First-principles data

crystal & symmetry & system & method & remark & ΔE_sub [eV] \\
\hline
MnTiW2 & F-43m, no. 216 & molybdenum replacing manganese (MoMn), 1 in 8 & optB88-vdW & doubtful: it includes the strain energy of another functional's geometry & 0.15 \\
Pt2CuAl & P4/mmm & Sn substituting for Cu, 1 in 8 & PBEsol & - & 0.56 \\
AsBeGeP & Cc, no. 9 & silicon replacing phosphorus (SiP), 1 in 8 & r²SCAN & - & 1.79 \\
CoGeTi & P31m, no. 157 & bismuth replacing cobalt (BiCo), 1 in 9 & SOGGA & doubtful: it includes the strain energy of another functional's geometry & 3.27 \\
Ti2MoPd & P4/mmm & W substituting for Mo, 1 in 8 & r2SCAN+rVV10 & - & 0.33 \\
Pt4S4SeTe3 & Cm, no. 8 & bromine replacing sulfur (BrS) (site 1 of 3), 1 in 12 & LDA & doubtful: it includes the strain energy of another functional's geometry & 0.47 \\
beta-O4SiSr2 & P21/c, no. 14 & potassium replacing strontium (KSr) (8-fold site), 1 in 8 & TM & doubtful: it includes the strain energy of another functional's geometry & 4.83 \\
stannite-type Cu2HgS4Sn & - & arsenic replacing tin (AsSn), 1 in 4 & PBEsol & - & 1.45 \\
Mg2CuGaS4 & I-42m & Se substituting for S, 1 in 16 & SevenNet-0 (machine-learned potential) & - & 0.32 \\
Al2CaCu4Hf & P-6m2, no. 187 & molybdenum replacing hafnium (MoHf), 1 in 4 & PET-OMat-S (machine-learned potential) & - & 1.69 \\
Ta15W & Pm-3m, no. 221 & niobium replacing tantalum (NbTa) (site 1 of 4), 1 in 30 & HSE06 & - & 0.04 \\
Ge2Ta & P3212, no. 153 & molybdenum replacing tantalum (MoTa), 1 in 9 & r²SCAN & - & 0.50 \\